Calculated properties

Crystal  Space group  System  Theory  Remark  Result
amorphous HfO2 with 6.7 OH per nm²  -  reaction PhSH → SPh* + H* (by S-H scission; PhSH = benzenethiol), 1.19 nm² cell  r²SCAN+rVV10  one patch of a glass that a learned potential made  product-state length of the newly formed H–O bond 1.07 Å; product-state length of the newly formed S–Hf bond 2.71 Å
gaseous BaI  -  name: barium monoiodide  ωB97M-V without VV10//ωB97X-D3(BJ)  not checked against measurements  orientationally averaged static electronic polarizability 41.5 Å³
amorphous In-Ga-Zn oxide (In:Ga:Zn = 5:1:6)  -  In atom (bonded to 5 O; 3.13 Å from the defect) at interstitial H (charge +1; as a hydroxyl; nearest metals Zn at 2.5 Å, In at 2.6 Å, In at 2.7 Å, In at 3.1 Å and Ga at 3.2 Å)  r2SCAN  such values missed their lab check, which had only other elements; a learned potential made the glass  nuclear quadrupole interaction constant C_Q(¹¹⁵In) 146 MHz; η_Q 0.45
two-atom system of uncharged Ag and Hg in free space  -  lowest state found, impact parameter b = 0, vs. E_cm  scalar-relativistic Hartree-Fock  not checked against measurements  minimum approach distance at an energy of 1 eV 2.370 Å; minimum approach distance at an energy of 3 eV 2.118 Å; minimum approach distance at an energy of 10 eV 1.836 Å; minimum approach distance at an energy of 30 eV 1.574 Å; minimum approach distance at an energy of 100 eV 1.277 Å; minimum approach distance at an energy of 300 eV 1.010 Å
W(110)/m-HfO₂(010)/W(110) stack with 5.6 extra O atoms per nm²  -  O atom (bonded to 4 Hf at 2.10 to 2.22 Å; 3.2 Å from the defect's centre; 4.3 Å into the monoclinic HfO2(010) from the electrode's outer plane) at interstitial O (1.5 Å into the monoclinic HfO2(010) from the electrode's outer plane) in a stack  PBEsol ΔSCF on r²SCAN geometries  atoms' shifts narrowly missed their lab check; one small model of the interface  ΔE_B(O 1s) relative to the same atom in the defect-free system 0.11 eV; initial-state O 1s binding energy shift relative to the same atom in the defect-free structure 0.12 eV; O 1s ΔBE, final-state part (with defect minus without, same atom) -0.01 eV
aqueous-phase [Ru(C₂H₃O₂)(OH)(H₂O)₄]+  -  octahedral, doublet, ligand bound by 1 carboxyl O; ligand, in any protonation state: acetate  B3LYP-D4/C-PCM with 12 explicit outer waters  -  ⟨r(Ru–O_carboxyl)⟩ 2.050 Å; d_avg(Ru–OH) 1.969 Å; ⟨r(Ru–OH2)⟩ 2.099 Å; number of solute–H···OH₂ hydrogen bonds to the outer waters 8; number of hydrogen bonds accepted from outer-sphere water molecules 5
loss of a C atom from COH* to the Co/Si-terminated CoSi(100) surface, leaving OH* + C*  -  -  harmonic transition-state theory on rev-vdW-DF2  this method missed its lab check on barriers; the surface itself rearranges  log10 of the backward rate constant in site⁻¹ s⁻¹ at 300 °C and unit coverages 0.5
substitutional H on the O site in a Mo(110)/monoclinic HfO₂(010)/Mo(110) stack with 5.6 excess O atoms per nm²  -  in m-HfO₂, 9.8 Å from the outermost atomic plane of the electrode at interface 1, coordinated by 3 Hf, 9.4×10¹³ cm⁻²  r2SCAN  one site in one model; not checked against measurements  ΔE_f at the gate-electrode Fermi level, H₂ and O₂ molecules as references 5.31 eV
CH₂CC* + O* → CHCC* + OH* step on the (211) surface of Ir  -  -  optB88-vdW//rev-vdW-DF2  the same calculation in rev-vdW-DF2 missed its lab check  E_a relative to separately adsorbed reactants 2.13 eV
[Cu(H₂PO₄)(H₂O)₃] in water  -  roughly tetrahedral, singlet, ligand bound by 1 phosphoryl O, protonated at phosphoryl O ×2; ligand, in any protonation state: phosphate  B3LYP-D4/C-PCM with no outer waters  -  internuclear distance between the most positively charged H and the O bonded to it 0.973 Å; vibrational zero-point energy 291.2 kJ mol⁻¹; coordination number of Cu 4
rocksalt hafnium nitride  Fm3̄m  (110) single crystal, transport along [11̄0], fully diffuse surface scattering (p = 0)  r²SCAN + a Boltzmann size-effect model  not checked against measurements; its bulk resistivity comes from a calculation that missed its lab check  ρ_film (5 nm, 295 K) 23.3 uOhm cm; ρ_film (10 nm, 295 K) 19.0 uOhm cm; ρ_film (20 nm, 295 K) 17.0 uOhm cm
the gas-phase reaction MoF6 + Si(NH2)3 → MoF5 + SiF(NH2)3  -  second reactant: a molecular model of a K centre, which is a threefold Si with an unpaired electron; surface modeled: silicon nitride  ωB97X-D3(BJ)  -  R_Mo–F (reacting bond in reactant 1) 1.82 Å; MBO(Mo–F) for the reacting bond in the first reactant 0.97; Hirshfeld partial charge on the Mo atom of the first reactant 1.15 e
ordered Sc₀.₁₂₅Al₀.₈₇₅N  Cm  Sb_Al center, atomically ordered alloy, substitution at the 2a Wyckoff site, 4 neighbouring N atoms, average site–N distance 1.91 Å  HSE06  a charge may not be stable; the host's gap may be too narrow  acceptor level (−/0) above E_v 4.28 eV; acceptor level (−/0) below E_c 1.10 eV; double acceptor level (2−/−) above E_v 4.36 eV; double acceptor level (2−/−) below E_c 1.02 eV
P21/c monoclinic phase of Hf₀.₅Zr₀.₅O₂ with Cd dopants at 3.12% of cation sites and charge-neutralizing O vacancies at 1.56% of sites  -  stress-free, Zr₁₆Hf₁₅CdO₆₃ SQS supercell, one configuration  r²SCAN+rVV10  not checked against measurements  ε_∞ (mean) 4.71
H–I bond cleavage in adsorbed HI, leaving H* and I*, on TaSi₂(101̄2) with Si termination  -  -  harmonic transition-state theory on optB88-vdW//rev-vdW-DF2  the same calculation in rev-vdW-DF2 missed its lab check on barriers  200 °C forward rate constant, log10(k/s⁻¹) 11.8; 300 °C forward rate constant, log10(k/s⁻¹) 11.8; 400 °C forward rate constant, log10(k/s⁻¹) 11.9; log10 of the fraction of gas-phase collisions with the surface that lead to reaction at 300 °C -0.2
the gas-phase ion-pair formation e⁻ + AsOCl2 → AsCl2⁺ + O⁻ + e⁻  -  -  PBE0-D3(BJ)//ωB97X-D3(BJ)  not checked against measurements  thermochemical threshold at 0 K 10.54 eV
gaseous CoCl2(NMe3)  -  -  PBE0-D3(BJ)  -  molecular dipole 6.36 D; HOMO energy level -7.48 eV; computed HOMO-LUMO energy gap 5.06 eV; zero-point vibrational energy (ZPVE) 330.1 kJ mol⁻¹; standard absolute molar entropy, 298 K 437 J/(mol K); harmonic frequency of the strongest IR band 3028 cm⁻¹
reaction CH3C(CH2)C(CH3)CH2O* → dmbd* + O* on Ru(10-15)  -  dmbd: 2,3-dimethylbutadiene  rev-vdW-DF2  this method missed its lab check  intrinsic activation energy of the surface step, from the adsorbed reactant 0.74 eV
amorphous multicomponent oxide with In, Ga and Zn cations in a mole ratio of 3:1:2  -  O atom (bonded to 3 In and 1 Zn at 1.93 to 2.25 Å), non-defective cell, melt-quench realization 3  r²SCAN with semicore states  such values missed their lab check; a learned potential made the glass  ¹⁷O quadrupolar coupling constant C_Q 2.90 MHz
oxygen-deficient wurtzite ZnO (4.17% of O sites vacant, no charge compensation)  -  no external stress, supercell composition Zn₄₈O₄₆  r²SCAN+rVV10  -  density 5.845 g cm⁻³; effective polar phonon frequency for E ⊥ c 394 cm⁻¹; effective polar phonon frequency parallel to c 379 cm⁻¹
gas-phase dissociation GaMe2Cl⁺ → GaMeCl⁺ + CH3  -  -  ωB97M-V//ωB97X-D3(BJ)  not checked against measurements  D(0 K) 0.75 eV
one Ni atom on free-standing monolayer 1T-HfSe2 with two Se vacancies, one in each face and as close as they can be  -  -  HSE06+rVV10 on r²SCAN+rVV10 geometries  not checked against measurements; the empty opening is metastable  penetration barrier through the sheet from the landing site 1.20 eV
NiH(tmeda)Cl adsorbed on Al/Ni-terminated NiAl(110)  -  tmeda: tetramethylethylenediamine  r²SCAN+rVV10//rev-vdW-DF2  the same calculation in rev-vdW-DF2 missed its lab check  formation energy with Ni(s), CH₄(g), NH₃(g), HCl(g) and H₂(g) as reference species 3.56 eV
missing Si atom near the interface of SiO₂ with Si(001) (model 3)  -  8.8 Å into the Si from interface 2, at a site bonded to 4 Si  HSE06  one site in one model; this method missed its lab check  U_eff (q = +1) 0.20 eV